{"compound": "tetragonal lanthanum oxychloride", "space_group": "P4/nmm", "method": "GGA-PBEsol", "lowest zone-center optical phonon frequency (negative if imaginary) [cm^-1]": 115.5, "average electronic part of the relative permittivity": 4.472, "directionally averaged long-wavelength refractive index": 2.115, "refractive index difference ne − no": -0.050}
{"compound": "VS2", "system": "sheet, +3% biaxial strain in its plane", "method": "SevenNet-l3i5+D3(BJ) (machine-learned potential)", "lowest zone-center optical phonon frequency (negative if imaginary) [cm^-1]": 183.8}
{"compound": "SiSn", "space_group": "Pmma", "method": "PET-MAD-S 1.6 (machine-learned potential)", "lowest zone-center optical phonon frequency (negative if imaginary) [cm^-1]": 78.84}
{"compound": "trigonal ordered In0.75Ga0.25Se", "space_group": "P3m1", "method": "PBEsol+D3", "lowest zone-center optical phonon frequency (negative if imaginary) [cm^-1]": 23.40}
{"compound": "cubic Al4PN3", "space_group": "P-43m", "method": "PET-OMAD-S (machine-learned potential)", "lowest zone-center optical phonon frequency (negative if imaginary) [cm^-1]": 213.1}
{"compound": "monoclinic LuScTa2O8", "space_group": "Cm", "method": "SevenNet-0 (machine-learned potential)", "lowest zone-center optical phonon frequency (negative if imaginary) [cm^-1]": 71.47}
{"compound": "trigonal ordered Mg0.5Zn0.5O", "space_group": "P3m1", "system": "+1.5% biaxial strain in the (0001) plane", "method": "optB88-vdW", "lowest zone-center optical phonon frequency (negative if imaginary) [cm^-1]": 146.0}
{"compound": "Ti2Si3C5", "space_group": "P3m1", "method": "PET-OMat-S (machine-learned potential)", "lowest zone-center optical phonon frequency (negative if imaginary) [cm^-1]": 93.84}